Calculated properties

HSE06 gives C10H8I3N2Sb (space group P-1) a calculated smallest direct gap of 2.34 eV, a calculated electronic band gap E$_{g}$ with SOC included of 2.15 eV and a calculated minimum vertical band gap in the presence of SOC of 2.21 eV.
r2SCAN gives orthorhombic YNi$_{4}$As (space group Cmmm) a volume-specific absorption cross-section σ$_{abs}$/V of a small sphere in H₂O (400–700 nm) of 24 μm²/μm³ and a volume-specific absorption cross-section σ$_{abs}$/V of a small sphere in H₂O (700–1350 nm) of 4.8 μm²/μm³.
r2SCAN gives trigonal YScAu$_{2}$Ge$_{2}$ (space group P3m1) a nearest-neighbour bond length d(Au–Ge) of 2.59 Å, a nearest-neighbour bond length d(Sc–Au) of 2.86 Å and a nearest-neighbour bond length d(Y–Ge) of 2.95 Å.
r2SCAN predicts that MnPd3Ge2 (space group Pnma) has an elastic constant C$_{11}$ of 248 GPa, an elastic constant C$_{12}$ of 115 GPa, an elastic constant C$_{13}$ of 100 GPa, an elastic constant C$_{22}$ of 148 GPa, an elastic constant C$_{23}$ of 126 GPa and an elastic constant C$_{33}$ of 227 GPa.
r²SCAN+rVV10 gives cubic RbUS$_{3}$ (space group Pm$\bar{3}$m) an electron effective mass m$_{n}$* (density of states) of 6.1 mₑ, an effective density of states in the conduction band at room temperature of 3.8e+20 cm⁻³, an energy of the next same-spin conduction band above the lowest conduction band of 0.00 eV, a valence-band hole effective mass of 0.60 mₑ, a hole density-of-states effective mass of 3.1 mₑ and a N$_{V}$ (300 K) of 1.4e+20 cm⁻³.
r2SCAN predicts that trigonal BiTiTeO$_{6}$ (space group P$\bar{3}$1c) has a main component V$_{zz}$ of the EFG tensor at Bi of -5.23 ×10²¹ V/m², a quadrupole asymmetry parameter for bismuth of 0.00, an absolute value of the nuclear quadrupole coupling constant of bismuth of 53.3 MHz, a highest-frequency Bi NQR line of 8.89 MHz, a main component V$_{zz}$ of the EFG tensor at Ti of 1.15 ×10²¹ V/m² and a quadrupole asymmetry parameter for titanium of 0.00.
r2SCAN gives orthorhombic KB$_{3}$N$_{2}$H$_{12}$ (space group Cmcm) an electron effective mass m$_{n}$* (density of states) of 0.84 mₑ, an effective density of states in the conduction band at room temperature of 1.9e+19 cm⁻³, an energy separation between the two lowest conduction bands of 0.00 eV, a valence-band hole effective mass of 2.0 mₑ, a hole density-of-states effective mass of 2.8 mₑ and a N$_{V}$ (300 K) of 1.2e+20 cm⁻³.
r2SCAN predicts that tetragonal MgTi$_{2}$V (space group P4/mmm) has a μ_Mg of -0.04 μ_B, a μ_Ti of -0.28 μ_B and a μ_V of 1.70 μ_B.
r2SCAN gives orthorhombic YNiPb (space group Pnma) a shear modulus G of 39.7 GPa, an E of 104 GPa, a Poisson ratio of 0.31, a calculated density of 9.31 g/cm³, a bulk modulus of 90.2 GPa and a universal anisotropy factor A$_{U}$ of 0.58.
HSE06 predicts that orthorhombic CsLuF$_{4}$ (space group Cmcm) has a calculated smallest direct gap of 8.22 eV, a calculated electronic band gap E$_{g}$ with SOC included of 8.08 eV and a calculated minimum vertical band gap in the presence of SOC of 8.14 eV.
r2SCAN gives V6CrAl2 (space group P-3m1) a V/N of 13.6 A^3/atom.
HSE06 gives YInSn (space group P3m1) a calculated electronic band gap E$_{g}$ with SOC included of 0.00 eV.